DFT results

When an O-site vacancy neighboring an Al-site vacancy in theta-aluminum oxide (charge -2, spin 1/2, on the Al site with 4 O at a mean 1.77 Å and the O site with 3 Al at a mean 1.83 Å, about Cs symmetry, nucleus: O with 3 Al at 1.75 to 1.85 Å, 1.85 Å from the atom with the most spin, mean of 2 alike) is calculated with HSE06, the isotropic ¹⁷O hyperfine coupling a is -36.1 MHz, the axial ¹⁷O hyperfine coupling b (A∥ = a + 2b) is -3.24 MHz, the quadrupole coupling eQVzz/h of ¹⁷O is 4.08 MHz, the field-gradient asymmetry η is 0.32, the net spin on the atom (in its Voronoi cell) is 0.033 electrons and the net s spin on the atom (in its PAW sphere) is 0.004 electrons.

We ran HSE06 on substitutional Fe on the Sn site in rutile stannic oxide [#136] (charge 0, spin 2, about D2h symmetry, nucleus: O with 3 Sn at 2.05 to 2.07 Å, 3.79 Å from the atom with the most spin, mean of 4 alike) and found that its isotropic ¹⁷O hyperfine coupling a is -0.80 MHz, its axial ¹⁷O hyperfine coupling b (A∥ = a + 2b) is -0.30 MHz, its quadrupole coupling eQVzz/h of ¹⁷O is 6.56 MHz, its field-gradient asymmetry η is 0.20, its net spin on the atom (in its Voronoi cell) is 0.005 electrons and its net p spin on the atom (in its PAW sphere) is 0.004 electrons.

We ran r2SCAN on HSE06 geometries on substitutional F on the O site in α-quartz germania (charge 0, spin 1/2, about C1 symmetry, nucleus: O with 2 Ge at 1.73 to 1.74 Å, 4.14 Å from the atom with the most spin) (remark: this charge is never the stable one; in a test radical the isotropic part was over 25% off the all-electron value) and found that its isotropic ¹⁷O hyperfine coupling a is -5.60 MHz and its axial ¹⁷O hyperfine coupling b (A∥ = a + 2b) is -1.32 MHz.

We ran r2SCAN on HSE06 geometries on interstitial N in wurtzite ZnO [P63mc] (charge +1, spin 1, about Cs symmetry, nucleus: O with 4 Zn at 1.91 to 1.99 Å, 3.75 Å from the atom with the most spin, mean of 2 alike) (remark: in a test radical the isotropic part was over 25% off the all-electron value) and found that its isotropic ¹⁷O hyperfine coupling a is -2.45 MHz and its axial ¹⁷O hyperfine coupling b (A∥ = a + 2b) is -0.79 MHz.

We ran HSE06 on substitutional Mo on the Hf site in monoclinic hafnia [#14] (charge -3, spin 1/2, about C1 symmetry, nucleus: O with 3 Hf at 2.08 to 2.14 Å, 2.77 Å from the atom with the most spin) (remark: this charge is never the stable one) and found that its isotropic ¹⁷O hyperfine coupling a is -18.6 MHz, its axial ¹⁷O hyperfine coupling b (A∥ = a + 2b) is -3.10 MHz, its quadrupole coupling eQVzz/h of ¹⁷O is 1.59 MHz, its field-gradient asymmetry η is 0.43, its net spin on the atom (in its Voronoi cell) is 0.027 electrons and its net s spin on the atom (in its PAW sphere) is 0.002 electrons.

When an O-site vacancy in hexagonal lanthana [#164] (charge -1, spin 1/2, on the O site with 6 La at a mean 2.73 Å, about C3v symmetry, nucleus: O with 4 La at 2.31 to 2.42 Å, 2.42 Å from the atom with the most spin, mean of 3 alike) is calculated with DD-PBE0 on HSE06 geometries (remark: this charge is never the stable one; the defect's images may have set the spin's place), the isotropic ¹⁷O hyperfine coupling a is -2.21 MHz, the axial ¹⁷O hyperfine coupling b (A∥ = a + 2b) is -3.49 MHz, the quadrupole coupling eQVzz/h of ¹⁷O is 1.07 MHz and the net spin on the atom (in its Voronoi cell) is 0.070 electrons.

We ran PBEsol on HSE06 geometries on an O-site vacancy neighboring substitutional Zr on the Si site in α-quartz silicon dioxide [#154] (charge +1, spin 1/2, about C1 symmetry, nucleus: O with 1 Si at 1.63 Å and 1 Zr at 1.89 Å, 4.57 Å from the atom with the most spin) (remark: this charge is never the stable one) and found that its isotropic ¹⁷O hyperfine coupling a is -0.55 MHz, its axial ¹⁷O hyperfine coupling b (A∥ = a + 2b) is -2.53 MHz, its quadrupole coupling eQVzz/h of ¹⁷O is -2.47 MHz and its net spin on the atom (in its Voronoi cell) is 0.015 electrons.

When substitutional Si on the In site neighboring substitutional N on the O site in cubic indium(III) oxide (charge +1, spin 1/2, on the In site with 6 O at a mean 2.19 Å, about C1 symmetry, nucleus: O with 1 Si at 1.68 Å and 2 In at 2.44 to 2.45 Å, 2.86 Å from the atom with the most spin) is calculated with HSE06 (remark: this charge is never the stable one), the isotropic ¹⁷O hyperfine coupling a is -5.44 MHz, the axial ¹⁷O hyperfine coupling b (A∥ = a + 2b) is -4.44 MHz, the quadrupole coupling eQVzz/h of ¹⁷O is -4.62 MHz, the field-gradient asymmetry η is 0.53, the net spin on the atom (in its Voronoi cell) is 0.024 electrons and the net s spin on the atom (in its PAW sphere) is 0.001 electrons.

When substitutional Si on the Ga site neighboring substitutional Li on the Zn site in IGZO [#10] (Ga and Zn ordered in rows, charge +1, spin 1/2, about C1 symmetry, nucleus: O with 1 Ga at 1.92 Å, 1 Li at 2.02 Å and 1 Zn at 2.03 Å, with the most spin) is calculated with PBEsol on HSE06 geometries, the isotropic ¹⁷O hyperfine coupling a is -24.0 MHz, the axial ¹⁷O hyperfine coupling b (A∥ = a + 2b) is -83.4 MHz, the quadrupole coupling eQVzz/h of ¹⁷O is -7.45 MHz and the net spin on the atom (in its Voronoi cell) is 0.561 electrons.

We ran DD-PBE0 on HSE06 geometries on substitutional Fe on the Hf site in HZO [#7] (polar orthorhombic phase, Hf and Zr in alternate (001) planes, charge +2, spin 2, about C1 symmetry, nucleus: O with 1 Fe at 1.79 Å, 1 Zr at 2.53 Å and 1 Hf at 2.78 Å, 1.79 Å from the atom with the most spin) (remark: a lower, rearranged state exists; the ground state is unsure) and found that its isotropic ¹⁷O hyperfine coupling a is -15.1 MHz, its axial ¹⁷O hyperfine coupling b (A∥ = a + 2b) is -22.9 MHz and its net spin on the atom (in its Voronoi cell) is 0.767 electrons.

When substitutional C on the O site in monoclinic zirconium dioxide [#14] (charge +2, spin 1, on the O site with 3 Zr at a mean 2.09 Å, about C1 symmetry, nucleus: O with 4 Zr at 2.13 to 2.32 Å, 2.58 Å from the atom with the most spin) is calculated with PBEsol on HSE06 geometries (remark: this charge is never the stable one; the ground state is unsure), the isotropic ¹⁷O hyperfine coupling a is -10.1 MHz, the axial ¹⁷O hyperfine coupling b (A∥ = a + 2b) is -3.03 MHz, the quadrupole coupling eQVzz/h of ¹⁷O is -0.93 MHz and the net spin on the atom (in its Voronoi cell) is 0.044 electrons.

We ran PBEsol on HSE06 geometries on a vacancy of O in beta-Ga2O3 [C2/m] (charge +1, spin 1/2, on the O site with 3 Ga at a mean 1.91 Å, about Cs symmetry, nucleus: O with 3 Ga at 1.84 to 1.96 Å, 3.55 Å from the atom with the most spin, mean of 2 alike) (remark: this charge is never the stable one) and found that its isotropic ¹⁷O hyperfine coupling a is -14.0 MHz, its axial ¹⁷O hyperfine coupling b (A∥ = a + 2b) is -1.59 MHz, its quadrupole coupling eQVzz/h of ¹⁷O is 5.67 MHz and its net spin on the atom (in its Voronoi cell) is 0.014 electrons.

We ran PBEsol on HSE06 geometries on Ge on Ti's site in anatase TiO2 [I41/amd] (charge +1, spin 1/2, about Cs symmetry, nucleus: O with 3 Ti at 1.92 to 2.00 Å, 2.72 Å from the atom with the most spin, mean of 2 alike) and found that its isotropic ¹⁷O hyperfine coupling a is -6.25 MHz, its axial ¹⁷O hyperfine coupling b (A∥ = a + 2b) is -9.66 MHz, its quadrupole coupling eQVzz/h of ¹⁷O is -1.01 MHz and its net spin on the atom (in its Voronoi cell) is 0.062 electrons.